{"compound": "BeZn₃S₄", "space_group": "#215", "method": "r2SCAN meta-GGA", "V/N [Å³/atom]": 18}
{"compound": "Zn2SnSiAs4", "space_group": "I-42m", "system": "at 0.5 GPa", "method": "GGA-PBEsol", "remark": "without LO-TO splitting", "highest-frequency Γ mode without LO–TO splitting [cm⁻¹]": 405}